{"compound": "HfSe2", "system": "two-dimensional (2D) nanosheet", "method": "PBE0@PBE", "computed direct gap E_g,dir [eV]": 3.113}
{"compound": "BiSbSeTe2", "system": "two-dimensional (2D) nanosheet, bilayer, 180° twist, Te on top of Sb", "method": "HSE03", "computed direct gap E_g,dir [eV]": 0.805}
{"compound": "CdCl2", "system": "two-dimensional (2D) nanosheet, 2L, parallel, top-layer Cl over bottom-layer Cd", "method": "HSE", "computed direct gap E_g,dir [eV]": 5.175}
{"compound": "MoSe2", "system": "two-dimensional (2D) nanosheet, bilayer, one layer rotated by 180°, Se at the hollow site", "method": "LDA", "computed direct gap E_g,dir [eV]": 1.598}
{"compound": "WS2", "system": "sheet, two layers, turned 180°, S over W", "method": "PBE+D3(BJ)", "computed direct gap E_g,dir [eV]": 1.885}
{"compound": "Ge2SbBiSe5", "system": "sheet, two layers, turned 180°, Se over Sb", "method": "r2SCAN+rVV10", "computed direct gap E_g,dir [eV]": 0.561}
{"compound": "ordered In0.5Ga0.5S", "system": "two-dimensional (2D) nanosheet, bilayer, parallel stacking, S over S", "method": "HSE06@PBE", "computed direct gap E_g,dir [eV]": 2.429}
{"compound": "MoSSe", "system": "two-dimensional (2D) nanosheet, bilayer, parallel stacking, S above a hollow site", "method": "PBE+D3(BJ)", "computed direct gap E_g,dir [eV]": 0.950}
{"compound": "Bi2S3", "system": "sheet, two layers, turned 180°, S over S", "method": "PBE+D3(BJ)", "computed direct gap E_g,dir [eV]": 1.107}
{"compound": "WSSe", "system": "two-dimensional (2D) nanosheet, 2L, parallel, top-layer S over bottom-layer Se", "method": "LDA (VWN)", "computed direct gap E_g,dir [eV]": 1.172}
{"compound": "SnBiSbTe4", "system": "two-dimensional (2D) nanosheet", "method": "LDA", "computed direct gap E_g,dir [eV]": 0.827}
{"compound": "InS", "system": "two-dimensional (2D) nanosheet, 180°-twisted bilayer, S-on-S stacking", "method": "revPBE+D3(BJ)", "computed direct gap E_g,dir [eV]": 1.645}
{"compound": "BiSbSe2Te", "system": "two-dimensional (2D) nanosheet, bilayer, parallel stacking, Se over Se", "method": "r2SCAN+D3(BJ)", "computed direct gap E_g,dir [eV]": 1.174}
{"compound": "ZrSSe", "system": "two-dimensional (2D) nanosheet", "method": "HSE06@PBE", "computed direct gap E_g,dir [eV]": 2.319}
{"compound": "SnSSe", "system": "two-dimensional (2D) nanosheet, bilayer, parallel stacking, Se over Se", "method": "PBE+D3(BJ)", "computed direct gap E_g,dir [eV]": 1.196}
{"compound": "Y2Te2Se", "system": "two-dimensional (2D) nanosheet, 2L, parallel, top-layer Te over bottom-layer Y", "method": "revPBE+D3(BJ)-ATM", "computed direct gap E_g,dir [eV]": 1.266}